- Cr2RhTe6 (space group P-31m): r2SCAN+rVV10 slope of ln(magnetic moment) vs. ln(volume) 0.48, hydrostatic bulk modulus 41.3 GPa
- CrNiRuRh (space group Pmmm): r²SCAN slope of ln(magnetic moment) vs. ln(volume) 2.27, hydrostatic bulk modulus 192 GPa